Calculated properties

Within DFT (r2SCAN), Mn3Fe3Ge2 in P-6m2 is found to have a number of 4p electrons per germanium atom in filled states of 3.4 and a mean energy of the filled germanium 4p states measured from the Fermi level of -4.23 eV.
orthorhombic Y2Pd5Cu5 in Pmmm was studied in DFT (r2SCAN), where its number of 4d electrons per yttrium atom in filled states equals 1.9, its mean energy of the filled yttrium 4d states measured from the Fermi level equals -2.86 eV, its number of 4d electrons per palladium atom in filled states equals 9.4, its mean energy of the filled palladium 4d states measured from the Fermi level equals -3.08 eV, its number of 3d electrons per copper atom in filled states equals 9.7 and its mean energy of the filled copper 3d states measured from the Fermi level equals -2.87 eV.
Within DFT (r2SCAN), monoclinic Bi2GaAlO6 in P21/c is found to have a number of 4p electrons per gallium atom in filled states of 0.8, a Ga 4p-band center vs. VBM (occupied states) of -4.89 eV, a number of 3p electrons per aluminum atom in filled states of 0.7, an Al 3p-band center vs. VBM (occupied states) of -4.81 eV, a number of 2p electrons per oxygen atom in filled states of 5.0 and an O 2p-band center vs. VBM (occupied states) of -3.03 eV.
Within DFT (r2SCAN), trigonal Sr2Al7 in P-3m1 is found to have a number of 3p electrons per aluminum atom in filled states of 2.3 and a mean energy of the filled aluminum 3p states measured from the Fermi level of -3.02 eV.
monoclinic Ba2ZnGeO in P21/m was studied in r²SCAN+rVV10, where its number of 5p electrons per barium atom in filled states equals 5.9, its Ba 5p-band center vs. VBM (occupied states) equals -13.64 eV, its number of 3d electrons per zinc atom in filled states equals 9.9, its Zn 3d-band center vs. VBM (occupied states) equals -7.25 eV, its number of 4s electrons per germanium atom in filled states equals 1.7 and its Ge 4s-band center vs. VBM (occupied states) equals -7.73 eV.
Rb2KHoF6 in Fm-3m was studied in DFT (r2SCAN), where its number of 2p electrons per fluorine atom in filled states equals 5.7 and its F 2p-band center vs. VBM (occupied states) equals -0.58 eV.
Within DFT (r2SCAN), Ca6Sn2Ge in P-62m is found to have a number of 4p electrons per germanium atom in filled states of 4.5 and a Ge 4p-band center vs. VBM (occupied states) of -1.86 eV.
Within r²SCAN+rVV10, monoclinic C10H8Cl2I2N2Pt in C2/c is found to have a number of 2p electrons per nitrogen atom in filled states of 3.4, a N 2p-band center vs. VBM (occupied states) of -5.90 eV, a number of 1s electrons per hydrogen atom in filled states of 0.7, a H 1s-band center vs. VBM (occupied states) of -6.64 eV, a number of 5d electrons per platinum atom in filled states of 8.5 and a Pt 5d-band center vs. VBM (occupied states) of -1.73 eV.
orthorhombic Rb2AgBrF8 in Immm was studied in DFT (r2SCAN), where its number of 2p electrons per fluorine atom in filled states equals 5.5 and its F 2p-band center vs. VBM (occupied states) equals -2.73 eV.
Within DFT (r2SCAN), Y2MgPd3Ge4 in P-4m2 is found to have a number of 4d electrons per yttrium atom in filled states of 2.0, a mean energy of the filled yttrium 4d states measured from the Fermi level of -2.36 eV, a number of 4d electrons per palladium atom in filled states of 9.3, a mean energy of the filled palladium 4d states measured from the Fermi level of -3.67 eV, a number of 4s electrons per germanium atom in filled states of 1.4 and a mean energy of the filled germanium 4s states measured from the Fermi level of -8.80 eV.
SeS in C2 was studied in r²SCAN+rVV10, where its number of 4p electrons per selenium atom in filled states equals 4.0, its Se 4p-band center vs. VBM (occupied states) equals -3.12 eV, its number of 3p electrons per sulfur atom in filled states equals 4.2 and its S 3p-band center vs. VBM (occupied states) equals -3.62 eV.
rhombohedral VSe2 in R3m was studied in r²SCAN+rVV10, where its number of 3d electrons per vanadium atom in filled states equals 3.8, its V 3d-band center vs. VBM (occupied states) equals -2.16 eV, its number of 4p electrons per selenium atom in filled states equals 4.4 and its Se 4p-band center vs. VBM (occupied states) equals -3.01 eV.
orthorhombic YPd2Zn5 in Immm was studied in DFT (r2SCAN), where its number of 4d electrons per yttrium atom in filled states equals 2.3, its mean energy of the filled yttrium 4d states measured from the Fermi level equals -2.13 eV, its number of 4d electrons per palladium atom in filled states equals 9.5, its mean energy of the filled palladium 4d states measured from the Fermi level equals -3.41 eV, its number of 3d electrons per zinc atom in filled states equals 10 and its mean energy of the filled zinc 3d states measured from the Fermi level equals -7.40 eV.
trigonal TlBaLaBr6 in P-31c was studied in r²SCAN+rVV10, where its number of 4f electrons per lanthanum atom in filled states equals 0.2, its La 4f-band center vs. VBM (occupied states) equals -1.18 eV, its number of 4p electrons per bromine atom in filled states equals 5.5 and its Br 4p-band center vs. VBM (occupied states) equals -1.54 eV.
trigonal Rb2LuScS4 in P-3m1 was studied in r²SCAN+rVV10, where its number of 3p electrons per sulfur atom in filled states equals 5.0 and its S 3p-band center vs. VBM (occupied states) equals -1.74 eV.
Within DFT (r2SCAN), orthorhombic BaLaBiO4 in Imma is found to have a number of 6s electrons per bismuth atom in filled states of 1.8, a Bi 6s-band center vs. VBM (occupied states) of -8.43 eV, a number of 6p electrons per bismuth atom in filled states of 1.4, a Bi 6p-band center vs. VBM (occupied states) of -3.66 eV, a number of 2p electrons per oxygen atom in filled states of 5.0 and an O 2p-band center vs. VBM (occupied states) of -2.18 eV.
cubic La3Ni6Ga2 in Im-3m was studied in DFT (r2SCAN), where its number of 4s electrons per gallium atom in filled states equals 1.2, its mean energy of the filled gallium 4s states measured from the Fermi level equals -7.00 eV, its number of 4p electrons per gallium atom in filled states equals 2.3 and its mean energy of the filled gallium 4p states measured from the Fermi level equals -2.91 eV.
Within DFT (r2SCAN), Ni6Zn2Ge in P-62m is found to have a number of 4p electrons per germanium atom in filled states of 3.1 and a mean energy of the filled germanium 4p states measured from the Fermi level of -5.02 eV.
monoclinic K2Os(NO)(NO2)2Cl3 in P21/m was studied in DFT (r2SCAN), where its number of 3p electrons per potassium atom in filled states equals 6.0, its K 3p-band center vs. VBM (occupied states) equals -11.68 eV, its number of 5d electrons per osmium atom in filled states equals 6.0, its Os 5d-band center vs. VBM (occupied states) equals -2.61 eV, its number of 2p electrons per nitrogen atom in filled states equals 2.6 and its N 2p-band center vs. VBM (occupied states) equals -7.46 eV.
Y2Ni3Sn5 in Cmc21 was studied in DFT (r2SCAN), where its number of 4d electrons per yttrium atom in filled states equals 2.3, its mean energy of the filled yttrium 4d states measured from the Fermi level equals -3.01 eV, its number of 3d electrons per nickel atom in filled states equals 8.9, its mean energy of the filled nickel 3d states measured from the Fermi level equals -2.35 eV, its number of 5s electrons per tin atom in filled states equals 1.4 and its mean energy of the filled tin 5s states measured from the Fermi level equals -8.09 eV.
Within r²SCAN+rVV10, borcarite Ca4Mg[B4O6(OH)6](CO3)2 is found to have a number of 1s electrons per hydrogen atom in filled states of 0.4, a H 1s-band center vs. VBM (occupied states) of -6.43 eV, a number of 2p electrons per boron atom in filled states of 1.0, a B 2p-band center vs. VBM (occupied states) of -5.32 eV, a number of 2p electrons per carbon atom in filled states of 1.3 and a C 2p-band center vs. VBM (occupied states) of -5.69 eV.
Within DFT (r2SCAN), rhombohedral Mn6Fe6GeSi3 in R-3m is found to have a number of 3d electrons per manganese atom in filled states of 5.8, a mean energy of the filled manganese 3d states measured from the Fermi level of -2.80 eV, a number of 3d electrons per iron atom in filled states of 7.1, a mean energy of the filled iron 3d states measured from the Fermi level of -1.89 eV, a number of 4s electrons per germanium atom in filled states of 1.4 and a mean energy of the filled germanium 4s states measured from the Fermi level of -10.17 eV.
Within DFT (r2SCAN), rhombohedral CaAg9Bi2 in R-3m is found to have a number of 4d electrons per silver atom in filled states of 9.9, a mean energy of the filled silver 4d states measured from the Fermi level of -4.80 eV, a number of 6s electrons per bismuth atom in filled states of 2.0, a mean energy of the filled bismuth 6s states measured from the Fermi level of -10.85 eV, a number of 6p electrons per bismuth atom in filled states of 3.6 and a mean energy of the filled bismuth 6p states measured from the Fermi level of -2.72 eV.
Within r²SCAN+rVV10, triclinic C10H15N9Zn in P-1 is found to have a number of 3d electrons per zinc atom in filled states of 9.9, a Zn 3d-band center vs. VBM (occupied states) of -4.90 eV, a number of 2p electrons per carbon atom in filled states of 2.8, a C 2p-band center vs. VBM (occupied states) of -5.43 eV, a number of 2p electrons per nitrogen atom in filled states of 3.3 and a N 2p-band center vs. VBM (occupied states) of -4.25 eV.